Calculated properties

formula; case; method; remark; average distance between the defect O atom and 2 neighboring Ga atoms [Å]
ZB gallium(III) arsenide; As on the Ga site neighboring an O-for-As substitution, charge state -1, Cs symmetry; PBEsol at r2SCAN's lattice; may depend on the cell's size and k-points; 1.905